DFT results

formula & space group & method & result \\
\hline
Ca3O(OH)4 & R-3m & DFT-HSE06 & theoretical E_gap 5.73 eV \\
rhombohedral Cs3SbTe3 & R3m & r²SCAN+rVV10 & Debye sound velocity 1.40 km s⁻¹; maximum sound velocity over all directions 2.72 km s⁻¹; minimum sound velocity over all directions 1.13 km s⁻¹; acoustic impedance Z (polycrystal) 10.4 MRayl; Cahill's glass limit of the phonon thermal conductivity at 300 K 0.20 W/mK \\